First-principles data

When Cs2NaCrI6 (P-3m1, no. 164) is calculated with LAK (remark: doubtful: it includes the strain energy of another functional's geometry), the energy of formation is -1.43 eV per atom.
When KCuC2 (P4/mmm, no. 123) is calculated with r²SCAN, the energy of formation is 0.17 eV per atom.
We ran PBEsol on CoAu3In2 (Cm) and found that its energy of formation is 0.00 eV per atom.
We ran SevenNet-0 (machine-learned potential) on Ag2CuSiO4 (I-4, no. 82) and found that its energy of formation is -1.16 eV per atom.
We ran PBEsol on TlLi2BiCl6 (R-3, no. 148) and found that its energy of formation is -1.37 eV per atom.
When Rb2CaSe2O8 (R-3m, no. 166) is calculated with HSE06, the energy of formation is -1.57 eV per atom.
When Ti2MoAl (P4/mmm, no. 123) is calculated with r2SCAN+SOC (remark: doubtful: it includes the strain energy of another functional's geometry), the energy of formation is -0.37 eV per atom.
When V3MoC4 (I4/mmm, no. 139) is calculated with PBEsol (remark: doubtful: two programs disagree under PBEsol), the energy of formation is -0.39 eV per atom.
When W2NbS6 (P-6m2, no. 187) is calculated with PET-MAD-S 1.6 (machine-learned potential) (remark: doubtful: it includes the strain energy of another functional's geometry), the energy of formation is -1.02 eV per atom.
When Cd5ZnSTe5 (Pmm2, no. 25) is calculated with PBEsol, the energy of formation is -0.41 eV per atom.
When Al3S4 (Fd-3m) is calculated with PBEsol, the energy of formation is -0.97 eV per atom.
When WSnS2Se2 (R3m, no. 160) is calculated with HSE06+D3(BJ) (remark: doubtful: it includes the strain energy of another functional's geometry), the energy of formation is -0.36 eV per atom.
We ran PBEsol on LiGeP (P6_3mc, no. 186) and found that its energy of formation is -0.32 eV per atom.
We ran r2SCAN+D3(BJ) on Zr2GeSbTe2 (P-4m2, no. 115) and found that its energy of formation is -0.87 eV per atom.
When IrAgPtNiAl4 (Pmmm) is calculated with PBEsol, the energy of formation is -0.64 eV per atom.
We ran MACE-MPA-0 (machine-learned potential) on SrB2PbSe6 (R-3) and found that its energy of formation is -0.44 eV per atom.
We ran r²SCAN on Ca2Zr2S3O3 (Fmm2, no. 42) and found that its energy of formation is -2.76 eV per atom.
When MgZn2Te3 (Imm2, no. 44) is calculated with PBEsol, the energy of formation is -0.53 eV per atom.
When FePt8 (I4/mmm, no. 139) is calculated with PBEsol, the energy of formation is -0.11 eV per atom.
We ran mBEEF on Ti2Mo2Ru (I4/mmm, no. 139) and found that its energy of formation is -0.48 eV per atom.
We ran LDA on TaW3Cu2 (Cmmm, no. 65) and found that its energy of formation is 0.21 eV per atom.
When K2BaCd2S4 (C2/m, no. 12) is calculated with HSE06, the energy of formation is -1.25 eV per atom.
We ran SevenNet-0 (machine-learned potential) on MgSc3Pt2 (P4/mmm, no. 123) (remark: doubtful: it relaxed to a cell whose proportions differ from the given one's by over 8%) and found that its energy of formation is -0.94 eV per atom.
When Pb2SnZnTe4 (P4/mmm, no. 123) is calculated with WC (remark: doubtful: it includes the strain energy of another functional's geometry), the energy of formation is -0.21 eV per atom.